When the surface reaction CH3O_ads → HCHO_ads + H_ads on CoSi2(110), Co/Si termination is calculated with harmonic transition-state theory on RPBE//rev-vdW-DF2 (remark: the barrier may be too low, as DFT didn't follow the whole path), the log10 of the forward rate constant in s⁻¹ at 200 °C is -0.7, the log10 of the forward rate constant in s⁻¹ at 300 °C is 1.4, the log10 of the forward rate constant in s⁻¹ at 400 °C is 3.0 and the log10 of the reverse rate constant in s⁻¹ at 300 °C, per site at unit coverages is 4.4. We ran LAK on r2SCAN geometries on an O atom (bonded to 4 In at 2.10 to 2.53 Å) in amorphous In2O3 (a-In2O3) (pristine, quenched model 1) (remark: such values missed their lab check; a learned potential made the glass) and found that its C_Q(¹⁷O) is 4.32 MHz. When gaseous Os(OH)2 (name: dihydroxoosmium) is calculated with ωB97X-D3(BJ) (remark: a ground state's spin is unsure), the zero-point energy is 0.705 eV, the lowest harmonic wavenumber ν̃_min is 75 cm⁻¹ and the highest harmonic vibrational frequency is 3876 cm⁻¹. When VCl4 adsorbed on the α-cristobalite SiO2 (101) surface (4.9 single silanols nm⁻²) (adsorbed without dissociation, 0.61/nm²) is calculated with HSE06-D3//r2SCAN+rVV10 (remark: the same calculation in r2SCAN+rVV10 missed its lab check), the E_slab+ads − E_slab − E_ads,free is -0.72 eV.